First-principles data

HSE06 run on hexagonal MnAl₂ (P6/mmm) (remark: not the ground state) finished: DOS within ~0.4 eV of E_F = 0.370 states/eV per atom, degree of spin polarisation around E_F = 4.69 %, maximum phonon frequency at Γ (simulation cell) = 338.0 cm^-1, maximum local spin moment = 4.180 μB
PBEsol run on wurtzite CdS (P6₃mc), +2% uniaxial strain along [0001] finished: strain energy = 1.966 meV/atom, tension-positive uniaxial stress = 1.371 GPa
r²SCAN run on rhombohedral Ca₂Pt₃Rh (R-3m) finished: crystal density = 11.60 g/cc, mean NN distance = 2.836 angstrom, cell parameter a = 5.387 angstrom, lattice constant c = 13.13 angstrom, average distance from the Rh site to its 6 nearest neighbors = 2.685 angstrom
PBEsol run on orthorhombic Zr₂CdN (Cmcm) finished: elastic-constant Debye temperature T_D = 407.2 K
PET-OMat-S (machine-learned potential) run on tetragonal WPt₈ (I4/mmm) finished: single-crystal elastic constant C44 = 103.4 GPa, Poisson's ratio from the Hill-averaged bulk and shear moduli = 0.360, longitudinal wave velocity of the polycrystalline aggregate = 4.154 km s⁻¹, polycrystalline shear wave velocity = 1.944 km s⁻¹, elastic-constant Debye temperature T_D = 261.0 K
HSE06 run on orthorhombic HgMg₃Te₄ (Amm2) finished: crystal density = 4.766 g/cc, mean NN distance = 2.803 angstrom, cell parameter a = 4.603 angstrom, cell parameter along the b axis = 9.176 angstrom, lattice constant c = 12.93 angstrom, average distance from the Mg site to its 4 nearest neighbors = 2.799 angstrom
r²SCAN run on rock-salt ZrS (Fm-3m) finished: crystal density = 5.742 g/cc, mean NN distance = 2.612 angstrom, cell parameter a = 5.224 angstrom, average distance from the S site to its 6 nearest neighbors = 2.612 angstrom; vs experiment: a = 5.25 Å (cF8)
AM05 run on rhombohedral PdRuF₆ (R-3) (remark: doubtful: a missing or small moment may come from starting with too little spin, or none) finished: net magnetic moment μ = 0.19 μB per atom
HISS run on cubic RuAl (P2₁3) finished: DOS within ~0.2 eV of E_F = 0.491 states/eV per atom
PBEsol run on cubic Ba₂ZrTiO₆ (Fm-3m) finished: cell volume per atom = 13.5 Å³ per atom
HSE06 run on tetragonal In₄AsPSb₂ (I-4) finished: cell volume per atom = 30.8 Å³ per atom
PBEsol run on monoclinic Ag₂PbI₄ (C2/m) (remark: without LO-TO splitting) finished: ω_max(Γ) = 134 cm^-1